Computed values

| Formula | System | Functional | Remark | Result |
|---|---|---|---|---|
| dried amorphous SiO2 surface exposing strained Si sites (free OH density 1.4 nm⁻²) | reaction HfCl4 → HfCl3* + Cl* at a full inhibitor layer of butanethiol (bound by BuSH → C4H9S* + H*; 0.7 per nm²), 1.45 nm² supercell | r2SCAN+rVV10 | not checked against measurements; from a constrained structure, not a true saddle; one patch of a glass that a learned potential made; the slab has a lower form | ΔETS (vs. separated reactants) -1.01 eV; activation energy Ea referenced to the adsorbed state 0.04 eV; change in transition-state energy on inhibition, inhibited minus uninhibited, most favourable site on each surface -0.03 eV |
| a-InGaZnO4 | Ga atom (bonded to 4 O; 3.40 Å from the defect) at interstitial H (charge -1; as H on metal; nearest metals In at 1.9 Å, In at 2.2 Å, Ga at 2.6 Å, Ga at 2.6 Å and Zn at 2.8 Å) | r2SCAN meta-GGA | such values missed their lab check; a learned potential made the glass; usually not the lowest form at this charge; the sign means little, as η is near 1 | nuclear quadrupole coupling constant C_Q of ⁷¹Ga -20.3 MHz; EFG tensor asymmetry 0.93 |